At the PBEsol level, RhNi4 (No. 139) ((001) plane strained biaxially by -1%) (remark: doubtful: the k-mesh, or the interpolation on it, may be too coarse) shows a magneto-crystalline anisotropy energy per atom (positive values indicate an easy axis) of 0.003 meV per atom and a K_u of 0.045 MJ/m³.
At the PET-OMat-S (machine-learned potential) level, BaIrCu2 (No. 166) (fixed BaNiCu2 cell) shows a G_H of 23.73 GPa, an aggregate Young's modulus Y (VRH) of 64.87 GPa, an elastic stiffness c11 of 190.5 GPa, an elastic stiffness c12 of 99.04 GPa, an elastic stiffness c13 of 30.94 GPa and an elastic stiffness c33 of 98.53 GPa.